compound, symmetry, system, theory, remark, result
matlockite-type SrClF, -, vacancy on the strontium sublattice, r²SCAN with HSE06 band edges, -, transition level ε(2+/1+) measured from the VBM 0.66 eV; transition level ε(2+/1+) measured down from the CBM 6.71 eV; transition level ε(1+/0) measured from the VBM 0.78 eV; donor ionization energy (1+/0) 6.59 eV; transition level ε(0/2-) measured from the VBM 1.64 eV; transition level ε(0/2-) measured down from the CBM 5.73 eV
wurtzite AlN, -, lithium atom occupying an aluminum lattice site paired with a gallium atom occupying an aluminum lattice site, HSE06, shallow levels aren't counted, maximum stable charge 1 e; lowest stable charge state -2 e
orthorhombic TlSnPS4(1 1 0) surface, Pna2_1, "Tl-terminated, with S beneath", r²SCAN+rVV10, -, azimuthally averaged tensile surface stress 0.1 N/m
orthorhombic Sr3AlP3, Cmce, native strontium interstitial, HSE06, further charges may be stable, transition level ε(2+/1+) measured from the VBM 1.65 eV; transition level ε(2+/1+) measured down from the CBM 0.14 eV; transition level ε(1+/0) measured from the VBM 1.76 eV; donor ionization energy (1+/0) 0.03 eV